Computed values

With DFT (r2SCAN), we obtain for tetragonal AgCuIn<sub>2</sub>Te<sub>4</sub> (I-42m) (remark: doubtful: the gap is so narrow that the bands may be inverted) a m<sub>e</sub>* of 0.03 mₑ. With DFT (r2SCAN), we obtain for monoclinic Y<sub>2</sub>C<sub>3</sub>N<sub>6</sub> (C2/m) (-4.5% biaxial strain in the (001) plane, other dimensions held) a wavenumber of the lowest-lying optical phonon at the Brillouin zone centre (negative if imaginary) of 119.1 1/cm. With DD-RSH-CAM, we obtain for wurtzite-derived Mg2SbN3 (Cmc21) a computed E<sub>g</sub> (direct) of 3.299 eV. Calculations on beta-ZrSi (Cmcm) with WC yield a DOS within ~0.2 eV of E<sub>F</sub> of 0.291 states/eV per atom.